Calculated properties

compound	space group	method	result
C14H9BrN2O2	P21	r²SCAN+rVV10	Bader volume averaged over C sites 10.0 Å3; Bader volume averaged over H sites 6.0 Å3; Bader volume averaged over O sites 15.6 Å3; Bader volume averaged over N sites 15.2 Å3; Bader volume averaged over Br sites 34.8 Å3
Zn3SnSb3	R-3	r²SCAN+rVV10	unscreened free-electron (Drude) plasma energy 3.26 eV; minimum Drude plasma frequency over polarization directions 2.39 eV; lowest plasmon energy 14.15 eV; fraction of incident sunlight absorbed by an opaque specimen 42 %; luminous transmittance T$_{lum}$ for a 10 nm thin film 13 %; spectral width of the hyperbolic regime 0.00 eV
YbMnSi	No. 62	r2SCAN	interband contribution to ε$_{2}$ at 0.5 eV 48; interband contribution to ε$_{2}$ at 0.75 eV 25; interband contribution to ε$_{2}$ at 1 eV 19; interband contribution to ε$_{2}$ at 1.25 eV 16; interband contribution to ε$_{2}$ at 1.5 eV 18; interband contribution to ε$_{2}$ at 2 eV 20
Ca$_{6}$AgZn	No. 139	r2SCAN	resistivity × MFP, worst axis 16.4 ×10⁻¹⁶ Ω m²
ScTaFe$_{2}$	No. 123	r2SCAN	V/N 14.6 A^3/atom
SrRhPdSn$_{2}$	No. 129	r2SCAN	interband contribution to ε$_{2}$ at 3 eV 5.8; interband contribution to ε$_{2}$ at 5 eV 6.2
C$_{14}$H$_{18}$F$_{2}$N$_{6}$O$_{6}$	No. 2	r²SCAN+rVV10	m$_{e}$* 5.90 mₑ
ZrNb$_{2}$Ga	No. 63	r2SCAN	spectral width of the hyperbolic regime 0.00 eV; interband ε$_{2}$ averaged over 800–2500 nm 48